First-principles data

The (103) surface of NbAs in I41md was studied in DFT-r2SCAN, where its E<sub>surf</sub> equals 1.96 J m-2. Within r2SCAN+rVV10, Cd<sub>3</sub>AsTe<sub>2</sub>(1 1 0) surface in Cmc2<sub>1</sub> is found to have an E<sub>surf</sub> of 0.31 J m-2. Within DFT-r2SCAN, ScPtBa<sub>2</sub>O<sub>3</sub>(1 0 0) surface in P4/nmm is found to have an E<sub>surf</sub> of 0.57 J m-2. AlLaN<sub>2</sub>(1 1 0) surface in I-42d was studied in DFT-r2SCAN, where its E<sub>surf</sub> equals 1.13 J m-2. Sn<sub>3</sub>Ga<sub>16</sub>Zn<sub>5</sub>Sb<sub>24</sub>(0 0 1) surface in P2 was studied in DFT-r2SCAN, where its E<sub>surf</sub> equals 0.55 J m-2. Ca<sub>3</sub>NTe(1 1 0) surface in Pm-3m was studied in DFT-r2SCAN, where its E<sub>surf</sub> equals 0.39 J m-2. The (0001) surface of LiTiTa2N4 in P-3m1 was studied in DFT-r2SCAN, where its E<sub>surf</sub> equals 1.02 J m-2. Co<sub>3</sub>NbTa<sub>2</sub>Si<sub>3</sub>(1 2 0) surface in Pnma (non-spin-polarized) was studied in DFT-r2SCAN, where its E<sub>surf</sub> equals 2.98 J m-2. The (010) surface of Ca2CoTaO6 in P21/c (no spin) was studied in DFT-r2SCAN, where its E<sub>surf</sub> equals 1.67 J m-2. CrVP(0 1 2) surface in Pnma was studied in r2SCAN+rVV10 (remark: perhaps lowered by a distortion), where its E<sub>surf</sub> equals 2.22 J m-2. Within DFT-r2SCAN, Al<sub>2</sub>Cu<sub>2</sub>Fe(1 0 5) surface in I4/mmm is found to have an E<sub>surf</sub> of 1.79 J m-2. TiYGe(0 0 1) surface in P4/nmm was studied in DFT-r2SCAN, where its E<sub>surf</sub> equals 0.81 J m-2.